First-principles data

Crystal; Space group; Theory; Result
La2YO4; R-3m; r²SCAN; formation energy from the elements -3.38 eV/atom
Ba3MgSi2O8; P-3m1; DD-RSH-CAM with spin-orbit coupling; calculated energy band gap 8.35 eV
ScMoGe; I4/mmm; r²SCAN; formation energy from the elements -0.57 eV/atom
Sc3N2H2; R-3m; r²SCAN; cell volume per atom 10.2 Å3/atom